interstitial H in amorphous In-Ga-Zn-O with an In:Ga:Zn atomic ratio of 1:2:1, 171-atom supercell, sample 4, E_F at the CBM, referenced to ½H2 by HSE06 (relaxed in HSE06) (remark: a learned potential made the glass; not checked against measurements) -> formation energy of the most favorable site in the +1 charge state -1.08 eV, minimum formation energy across sites in the -1 charge state, excluding non-hydride configurations at -1 0.71 eV
H_i in amorphous InGaZnO4 with a low mass density of 5.53 g/cm³, 168-atom supercell, sample 5, E_F at the CBM, referenced to ½H2 by r²SCAN (remark: a learned potential made the glass; not checked against measurements; includes a lasting rearrangement of the glass) -> formation energy of the charge -1 defect at its most stable site as an OH group with two electrons trapped alongside -0.22 eV
interstitial H in amorphous In-Ga-Zn-O with an In:Ga:Zn atomic ratio of 4:1:1, 174-atom supercell, sample 2, E_F at the CBM, referenced to ½H2 by DD-PBE0 (remark: a learned potential made the glass; not checked against measurements; includes a lasting rearrangement of the glass) -> formation energy of the charge -1 defect at its most stable site as an OH group with two electrons trapped alongside 0.01 eV
oxygen vacancy in amorphous In–Ga–Zn–O (In:Ga:Zn = 10:1:1), 177-atom supercell, sample 4, E_F at the CBM, referenced to ½O2 by HSE06 (remark: a learned potential made the glass; not checked against measurements) -> formation energy of the most favorable site in the +2 charge state 1.07 eV
interstitial H in amorphous In-Ga-Zn-O with an In:Ga:Zn atomic ratio of 3:1:2, 168-atom supercell, sample 6, E_F at the CBM, referenced to ½H2 by r²SCAN (remark: a learned potential made the glass; not checked against measurements) -> formation energy of the most favorable site in the +1 charge state -1.31 eV, minimum formation energy across sites in the -1 charge state, excluding non-hydride configurations at -1 1.16 eV
interstitial H in non-crystalline In-Ga oxide of metal ratio In:Ga = 1:1, 180-atom supercell, sample 6, E_F at the CBM, referenced to ½H2 by r²SCAN (remark: a learned potential made the glass; not checked against measurements; includes a lasting rearrangement of the glass) -> formation energy of the charge -1 defect at its most stable site as an OH group with two electrons trapped alongside 0.59 eV
interstitial H in amorphous In-Ga-Zn-O with an In:Ga:Zn atomic ratio of 5:1:3, 168-atom supercell, sample 6, E_F at the CBM, referenced to ½H2 by r²SCAN (remark: a learned potential made the glass; not checked against measurements) -> formation energy of the most favorable site in the +1 charge state -1.50 eV, minimum formation energy across sites in the -1 charge state, excluding non-hydride configurations at -1 1.08 eV
interstitial H in non-crystalline Ga-Zn oxide of metal ratio Ga:Zn = 1:1, 162-atom supercell, sample 1, E_F at the CBM, referenced to ½H2 by HISS (remark: a learned potential made the glass; not checked against measurements; includes a lasting rearrangement of the glass) -> formation energy of the charge -1 defect at its most stable site as an OH group with two electrons trapped alongside -0.15 eV
interstitial H in non-crystalline In-Zn oxide of metal ratio In:Zn = 5:1, 174-atom supercell, sample 3, E_F at the CBM, referenced to ½H2 by r²SCAN (remark: a learned potential made the glass; not checked against measurements) -> formation energy of the most favorable site in the +1 charge state -1.81 eV, minimum formation energy across sites in the -1 charge state, excluding non-hydride configurations at -1 0.89 eV
interstitial H in amorphous Ga-Zn oxide (Ga:Zn = 1:2), 156-atom sample no. 2, Fermi level at the conduction band minimum, against ½H2 by r²SCAN (remark: a learned potential made the glass; not checked against measurements; includes a lasting rearrangement of the glass) -> formation energy of the charge -1 defect at its most stable site as an OH group with two electrons trapped alongside 0.43 eV
interstitial H in non-crystalline In-Ga oxide of metal ratio In:Ga = 1:2, 180-atom supercell, sample 1, E_F at the CBM, referenced to ½H2 by HSE06 (relaxed in HSE06) (remark: a learned potential made the glass; not checked against measurements) -> formation energy of the most favorable site in the +1 charge state -0.82 eV, minimum formation energy across sites in the -1 charge state, excluding non-hydride configurations at -1 0.44 eV
oxygen vacancy in amorphous In–Ga–Zn–O (In:Ga:Zn = 1:4:1), 174-atom supercell, sample 4, E_F at the CBM, referenced to ½O2 by r²SCAN (remark: a learned potential made the glass; not checked against measurements) -> formation energy of the most favorable site in the +2 charge state 2.70 eV, formation energy of the most favorable site in the 0 charge state 2.76 eV